ordered Mg0.25Hg0.75S (R3m, No. 160) (+4.5% (11-20) biaxial strain) was studied in r2SCAN, where its energy relative to the unstrained cell equals 27.12 meV/atom and its mean in-plane stress, positive in tension equals 3.888 GPa.